First-principles data

formula, symmetry, system, theory, result
Ti2HfMoC4, C2/m, "(010) surface, 6.2 Å film", HSE06, work function 3.91 eV
Ag2TeI6, -, "Bi substituting for Te in a sheet, 1 in 4", PBEsol, substitution energy E_sub -0.91 eV